Q: What does HSE06 ΔSCF on r2SCAN+rVV10 geometries give for an O atom (in a molecule with no bond to the surface; bonded to C; accepting 2 H bonds from O) of intact adsorbed 2,2,6,6-tetramethyl-3,5-heptanedione (enol) on α-cristobalite SiO2(101) with 4.9 single silanols per nm² (coverage 0.61 per nm²) (remark: not checked against measurements)?
A: The core-level O 1s binding-energy shift (relative to O bonded to C in gaseous Hthd) is 0.79 eV.

Q: What does r2SCAN ΔSCF give for an O atom (neighbours Ga at 1.84 Å (which has 5 O), Zn at 1.87 Å (4 O), Ga at 1.87 Å (5 O); 2.74 Å from the defect) at an O vacancy holding one H (charge +1; as H on metal; the missing O was bonded to 3 Ga; nearest metals Ga at 1.8 Å, Ga at 2.0 Å, Ga at 2.0 Å, Zn at 3.2 Å and Ga at 3.4 Å) in a-Ga-Zn-O (cation ratio Ga:Zn = 5:1) (remark: not checked against measurements; a learned potential made the glass; includes a lasting rearrangement of the glass; without the cell's charged background, about 0.2 eV higher per unit of positive charge)?
A: The EB(O 1s) − ⟨EB(O 1s, defect-free film)⟩ is -0.77 eV.

Task: estimate the r2SCAN ΔSCF result for interstitial hafnium in m-HfO2 (charge +2, atom: O with 4 Hf at 2.11 to 2.22 Å, 2.1 Å from the defect) (remark: such values missed their lab check).
Answer: O 1s core-level shift relative to the same site in the perfect crystal 0.84 eV, O 1s BE shift referenced to the mean over O sites in the pristine host 0.59 eV, O 1s initial-state CLS vs. the equivalent site in defect-free bulk 1.00 eV and core-hole screening component of the oxygen 1s XPS chemical shift vs. the same crystallographic site in the defect-free crystal -0.16 eV

Task: estimate the HSE06 ΔSCF on r2SCAN geometries result for an O atom (neighbours Ga at 1.81 Å (which has 4 O), Zn at 1.93 Å (4 O), In at 2.04 Å (5 O)) in InGaZnO4 (amorphous, low density, 5.24 g/cm³) (defect-free, quenched sample 5) (remark: not checked against measurements; a learned potential made the glass).
Answer: EB(O 1s) − ⟨EB(O 1s, defect-free film)⟩ -0.53 eV

Q: What does PBEsol ΔSCF on HSE06 geometries give for an O atom (bonded to 1 C at 1.47 Å and 1 Si at 1.65 Å with an angle of 117°; 0.6 Å into the amorphous SiO2 from the interface) in a stack of SiO2/4H-SiC(11-20) interface (remark: atoms' shifts narrowly missed their lab check; one small model of the interface)?
A: The O 1s BE shift (reference: mean peak position inside the amorphous SiO2 film) is -0.77 eV, the initial-state contribution to the O 1s core-level shift relative to the mean line inside the amorphous SiO2 is 0.40 eV and the O 1s final-state shift vs. the mean BE inside the a-SiO2 layer is -1.17 eV.

Q: What does PBEsol ΔSCF on r2SCAN+rVV10 geometries give for an O atom (bonded to C; O-C 1.14 Å; one of 3 alike) of intact adsorbed Mo(CO)6 on clean Ir(111) surface (coverage 0.98 per nm²) (remark: not checked against measurements; at best metastable, as a reacted form is lower; a charge-transfer final state, so the main line may lie higher)?
A: The O 1s XPS chemical shift (work function of the adsorbate-free surface added) from O bound to C in gas-phase molybdenum hexacarbonyl is -1.94 eV.

Q: What does HSE06 ΔSCF on r2SCAN geometries give for an O atom (neighbours Ga at 1.90 Å (which has 4 O), Zn at 1.99 Å (4 O), In at 2.13 Å (6 O), In at 2.20 Å (6 O)) in amorphous mixed oxide of indium, gallium and zinc in the atomic proportions 1:2:1 (defect-free, quenched sample 4) (remark: not checked against measurements; a learned potential made the glass)?
A: The EB(O 1s) − ⟨EB(O 1s, defect-free film)⟩ is 0.54 eV.

Q: What does HSE06 ΔSCF give for an O atom (bonded to 1 Al at 1.71 Å and 2 Zn at 1.90 to 1.93 Å; 4.3 Å from the defect's centre; 0.1 Å into the amorphous Al2O3 from the interface) at an O vacancy with 2 N in place of 2 O beside it (charge 0; 1.3 Å into the amorphous Al2O3 from the interface) in a stack of amorphous Al2O3 film on amorphous InGaZn4O7 (remark: atoms' shifts narrowly missed their lab check; one small model of the interface; includes a wider rearrangement of the stack; atoms move off their sites; includes this model's interface dipole)?
A: The ΔBE(O 1s) vs. the interior mean of defect-free amorphous InGaZn4O7 is -0.57 eV.

Task: estimate the r2SCAN ΔSCF on HSE06 geometries result for an O atom (bonded to 1 Si at 1.64 Å and 1 As at 1.83 Å with an angle of 147°; bonded to the added As; at the Si/SiO2 interface at the channel's upper face) at a Si dangling bond (backed by two Si and one O) with As in place of the Si (charge 0; 0.5 Å into the Si from the Si/SiO2 interface at the channel's upper face) in a stack of HfO2/SiO2 (IL)/Si(001) (remark: atoms' shifts narrowly missed their lab check; one small model of the interface).
Answer: O 1s core-level shift relative to the mean binding energy inside the defect-free amorphous SiO2 on the channel's upper face -1.53 eV

Q: What does r2SCAN ΔSCF give for an O atom (neighbours Ga at 1.86 Å (which has 4 O), Ga at 1.89 Å (5 O), Ga at 1.98 Å (4 O); 2.69 Å from the defect) at interstitial H (charge -1; as H on metal; nearest metals Ga at 1.6 Å, Ga at 2.3 Å, Ga at 2.6 Å, Ga at 2.7 Å and Ga at 3.1 Å) in glassy Ga2O3 (remark: not checked against measurements; a learned potential made the glass; usually not the lowest form at this charge; includes a lasting rearrangement of the glass; without the cell's charged background, about 0.2 eV higher per unit of positive charge)?
A: The EB(O 1s) − ⟨EB(O 1s, defect-free film)⟩ is 0.24 eV.

Q: What does r2SCAN ΔSCF on HSE06 geometries give for an O atom (bonded to 2 Si at 1.64 to 1.67 Å with an angle of 139°; 0.6 Å into the amorphous SiO2 from the interface) in a stack of SiO2 on Si(111) (remark: atoms' shifts narrowly missed their lab check; one small model of the interface)?
A: The O 1s BE shift (reference: mean peak position inside the amorphous SiO2 film) is -1.09 eV.

Task: estimate the HSE06 ΔSCF on r2SCAN geometries result for a defect pair of fluorine substituting for oxygen and a titanium-site vacancy in anatase TiO2 (charge -3, atom: O with 2 Ti at 1.80 to 1.84 Å, 2.0 Å from the defect) (remark: such values missed their lab check).
Answer: ΔEB(O 1s) relative to the perfect crystal -0.51 eV

Q: What does r2SCAN ΔSCF on r2SCAN+rVV10 geometries give for an O atom (bonded to H and C) of intact adsorbed EtCOOH on bare Si(100), with buckled dimers (p(2×2)) (coverage 0.85 per nm²) (remark: not checked against measurements)?
A: The core-level O 1s binding-energy shift (relative to O bonded to H and C in gaseous EtCOOH) is -2.79 eV, the initial-state part of the O 1s shift (relative to O bonded to H and C in gaseous EtCOOH) is -0.38 eV and the final-state (screening) part of the O 1s shift (relative to O bonded to H and C in gaseous EtCOOH) is -2.41 eV.

Q: What does HSE06 ΔSCF give for an O atom (bonded to 2 Sn at 1.95 to 1.97 Å with an angle of 134°; 3.1 Å into the rutile SnO2 from the interface) in a stack of amorphous SiO2 on rutile SnO2(101) (remark: atoms' shifts narrowly missed their lab check; one small model of the interface)?
A: The core-level O 1s binding-energy shift (relative to the mean line inside the rutile SnO2) is -1.33 eV.

Task: estimate the LAK ΔSCF on r2SCAN geometries result for an O atom (neighbours Zn at 2.05 Å (which has 4 O), In at 2.15 Å (6 O), In at 2.21 Å (5 O), In at 2.27 Å (6 O); 2.4 Å from the defect) at an O vacancy (charge +2; the missing O was bonded to 4 In; nearest metals In at 2.2 Å, In at 2.4 Å, In at 2.4 Å, In at 2.4 Å and Zn at 3.6 Å) in amorphous mixed oxide of indium, gallium and zinc in the atomic proportions 5:1:3 (remark: not checked against measurements; a learned potential made the glass; without the cell's charged background, about 0.2 eV higher per unit of positive charge).
Answer: EB(O 1s) − ⟨EB(O 1s, defect-free film)⟩ 0.32 eV

Q: What does r2SCAN ΔSCF on r2SCAN+rVV10 geometries give for an O atom (in OH; bonded to H, and to Si of the surface) of reacted H2O2 (split into O (on Si), OH (on Si) and H2O (with OH from the slab, with no bond to the surface)) on OH/H-terminated Si0.5Ge0.5(100) (OH on Si and H on Ge of each dimer, alternating sides along the row) (coverage 0.82 per nm²) (remark: not checked against measurements; one random arrangement of the alloy; other products may be lower)?
A: The O 1s XPS chemical shift vs. O bonded to both H and O in the free H2O2 molecule is -4.24 eV, the initial-state part of the O 1s shift (relative to O bonded to H and O in gaseous H2O2) is -1.51 eV and the final-state (screening) part of the O 1s shift (relative to O bonded to H and O in gaseous H2O2) is -2.73 eV.

Task: estimate the HSE06 ΔSCF on r2SCAN geometries result for an O atom (of a hydroxyl; neighbours Zn at 1.94 Å (which has 3 O), Zn at 2.01 Å (4 O), Zn at 2.15 Å (4 O); H at 0.994 Å; 0.99 Å from the defect) at interstitial H (charge +1; as a hydroxyl; nearest metals Zn at 2.4 Å, Zn at 2.5 Å, Zn at 2.5 Å, Zn at 2.6 Å and Ga at 2.8 Å) in amorphous mixed oxide of indium, gallium and zinc in the atomic proportions 1:3:6 (remark: a learned potential made the glass; without the cell's charged background, about 0.2 eV higher per unit of positive charge).
Answer: EB(O 1s) − ⟨EB(O 1s, defect-free film)⟩ 2.11 eV

Q: What does r2SCAN ΔSCF on HSE06 geometries give for an O atom (bonded to 1 H at 0.97 Å, 1 Ga at 1.86 Å and 1 In at 2.31 Å; bonded to the added H; 3.8 Å into the amorphous InGa3Zn2O8 from the interface) at a Ga vacancy with added 2 H (charge -1; 2.4 Å into the amorphous InGa3Zn2O8 from the interface) in a stack of amorphous Al2O3 film on amorphous InGa3Zn2O8 (remark: atoms' shifts narrowly missed their lab check; one small model of the interface; includes a wider rearrangement of the stack)?
A: The XPS binding-energy shift of O 1s from the same atom's defect-free value is 0.95 eV.

Q: What does PBEsol ΔSCF on r2SCAN geometries give for a defect pair of an oxygen interstitial defect and an oxygen interstitial defect in 4H-SiC (4H polytype, charge 0, on the C site with 4 Si at 1.88 to 1.90 Å, atom: O with 1 C at 1.40 Å and 1 Si at 1.74 Å, part of the defect) (remark: such values missed their lab check)?
A: The O 1s core-level shift with respect to O_C in the +2 charge state is -2.34 eV.